Computed values

| Formula | Method | Remark | Electron barrier [eV] | Hole barrier [eV] |
|---|---|---|---|---|
| cubic ScPt(110) on orthorhombic BiGaO3(001) | r2SCAN+rVV10 with HSE06 band edges | this method failed a lab check: a barrier's change between two metals on one substrate | 0.363 | 2.58 |
| hexagonal C(0001) on cubic CdS(111)A, fit 2 | r2SCAN+rVV10 with HSE06 band edges | this method failed a lab check: a barrier's change between two metals on one substrate | 0.696 | 1.41 |
| cubic NdS(100) on tetragonal Bi2O2Se(103) | r2SCAN+rVV10 with HSE06 band edges | this method failed a lab check: a barrier's change between two metals on one substrate; 4f levels left out | -0.829 | 1.78 |
| monolayer InSe on Pt(111) | r2SCAN+rVV10 with HSE06 band edges | this method failed a lab check: a barrier's change between two contacts, against spectra | 0.645 | 1.77 |
| orthorhombic Ni2Si(101) on cubic AlP(110) | r2SCAN+rVV10 with HSE06 band edges | this method failed a lab check: a barrier's change between two metals on one substrate | 0.798 | 1.47 |
| YSi/Si(110) contact, with interfacial Pd | r2SCAN with HSE06 band edges | this method failed a lab check: a barrier's change on adding atoms | 0.577 | 0.542 |
| cubic PtIn2(111) on GaSe(0001) (P63/mmc) | r2SCAN+rVV10 with HSE06 band edges | this method failed a lab check: a barrier's change between two metals on one substrate | 0.412 | 1.38 |
| hexagonal Ti(10-10) on SnSe(010) (Cmcm) | r2SCAN+rVV10 with HSE06 band edges | this method failed a lab check: a barrier's change between two metals on one substrate | -0.147 | 0.636 |
| W(110) (Pm-3n) on tetragonal InGaAs2(100) [zincblende (110)] | r2SCAN+rVV10 with HSE06 band edges | this method failed a lab check: a barrier's change between two metals on one substrate | 0.193 | 0.366 |
| cubic Ag(110) on monoclinic Ba2Bi2O5(100) | r2SCAN+rVV10 with HSE06 band edges | this method failed a lab check: a barrier's change between two metals on one substrate | 0.673 | 2.06 |
| orthorhombic IrGe(001) on tetragonal KAgO(110), fit 2 | r2SCAN+rVV10 with HSE06 band edges | this method failed a lab check: a barrier's change between two metals on one substrate | 0.554 | 2.41 |
| hexagonal Ti2GaN(0001) on tetragonal CuGaTe2(103) | r2SCAN+rVV10 with HSE06 band edges | this method failed a lab check: a barrier's change between two metals on one substrate | 0.706 | 0.494 |